- InGaZnO$_4$ [P2/m], $\mathrm{Zn_{Ga}}$, Ga and Zn ordered in rows, charge +1, spin 1, about Cs symmetry, nucleus: Zn with 5 O at 1.93 to 2.18 Å, part of the defect, 2.07 Å from the atom with the most spin: r2SCAN on HSE06 geometries (remark: a mean over unlike nuclei or directions) N↑ − N↓ in the atom's Voronoi cell 0.038 electrons